Computed values

Task: estimate the Boltzmann equation in r2SCAN, with S's mass set to 79 result for platinum(II) sulfide (P4<sub>2</sub>/mmc) (temperature: 300, mass of: S, mass: 79.0).
Answer: directionally averaged κ<sub>L</sub> at 300 K from the r2SCAN phonon BTE with one element's mass altered 52.78 W m⁻¹ K⁻¹, phonon thermal conductivity κ<sub>ph</sub> in the highest-κ direction at 300 K, from the Boltzmann equation with r2SCAN and a modified mass for one element 53.67 W m⁻¹ K⁻¹, κ<sub>lat</sub> along the lowest-conductivity axis (T = 300 K, BTE, r²SCAN, mass of one atomic species changed) 51.01 W m⁻¹ K⁻¹, κ<sub>lat</sub> anisotropy ratio (max/min) at 300 K from the r2SCAN phonon BTE with mass substitution on a single element 1.05, mean phonon thermal conductivity of the isotopically pure crystal at 300 K from the Boltzmann transport equation in r2SCAN, with the mass of one element altered 53.83 W m⁻¹ K⁻¹ and r²SCAN BTE mode-averaged phonon linewidth normalized by frequency at 300 K with mass substitution on one element 0.28 %

Task: estimate the Boltzmann equation in r2SCAN, with Sr's mass set to 40.1 result for SrCaO2 (R-3m) (temperature: 300, grain: 20, mass of: Sr, mass: 40.1).
Answer: directionally averaged κ<sub>L</sub> at 300 K from the r2SCAN phonon BTE with one element's mass altered 13.45 W m⁻¹ K⁻¹, phonon thermal conductivity κ<sub>ph</sub> in the highest-κ direction at 300 K, from the Boltzmann equation with r2SCAN and a modified mass for one element 14.32 W m⁻¹ K⁻¹, κ<sub>lat</sub> along the lowest-conductivity axis (T = 300 K, BTE, r²SCAN, mass of one atomic species changed) 13.01 W m⁻¹ K⁻¹, κ<sub>lat</sub> anisotropy ratio (max/min) at 300 K from the r2SCAN phonon BTE with mass substitution on a single element 1.10, mean phonon thermal conductivity of the isotopically pure crystal at 300 K from the Boltzmann transport equation in r2SCAN, with the mass of one element altered 13.70 W m⁻¹ K⁻¹ and r²SCAN BTE mode-averaged phonon linewidth normalized by frequency at 300 K with mass substitution on one element 2.03 %

Q: What does Boltzmann equation in r2SCAN+D4, with Pt's mass set to 60 give for PtSiS (R3m) (temperature: 300, mass of: Pt, mass: 60.0)?
A: The directionally averaged κ<sub>L</sub> at 300 K from the r2SCAN phonon BTE with one element's mass altered is 60.84 W m⁻¹ K⁻¹, the phonon thermal conductivity κ<sub>ph</sub> in the highest-κ direction at 300 K, from the Boltzmann equation with r2SCAN and a modified mass for one element is 67.31 W m⁻¹ K⁻¹, the κ<sub>lat</sub> along the lowest-conductivity axis (T = 300 K, BTE, r²SCAN, mass of one atomic species changed) is 47.91 W m⁻¹ K⁻¹, the κ<sub>lat</sub> anisotropy ratio (max/min) at 300 K from the r2SCAN phonon BTE with mass substitution on a single element is 1.40, the mean phonon thermal conductivity of the isotopically pure crystal at 300 K from the Boltzmann transport equation in r2SCAN, with the mass of one element altered is 61.93 W m⁻¹ K⁻¹ and the r²SCAN BTE mode-averaged phonon linewidth normalized by frequency at 300 K with mass substitution on one element is 0.31 %.

Q: What does Boltzmann equation in r2SCAN+rVV10, with Tl's mass set to 114.8 give for TlIn<sub>3</sub>S<sub>3</sub> (Pnnm) (temperature: 300, mass of: Tl, mass: 114.8)?
A: The directionally averaged κ<sub>L</sub> at 300 K from the r2SCAN phonon BTE with one element's mass altered is 1.42 W m⁻¹ K⁻¹, the phonon thermal conductivity κ<sub>ph</sub> in the highest-κ direction at 300 K, from the Boltzmann equation with r2SCAN and a modified mass for one element is 2.27 W m⁻¹ K⁻¹, the κ<sub>lat</sub> along the lowest-conductivity axis (T = 300 K, BTE, r²SCAN, mass of one atomic species changed) is 0.79 W m⁻¹ K⁻¹, the κ<sub>lat</sub> anisotropy ratio (max/min) at 300 K from the r2SCAN phonon BTE with mass substitution on a single element is 2.87, the mean phonon thermal conductivity of the isotopically pure crystal at 300 K from the Boltzmann transport equation in r2SCAN, with the mass of one element altered is 1.42 W m⁻¹ K⁻¹ and the r²SCAN BTE mode-averaged phonon linewidth normalized by frequency at 300 K with mass substitution on one element is 2.50 %.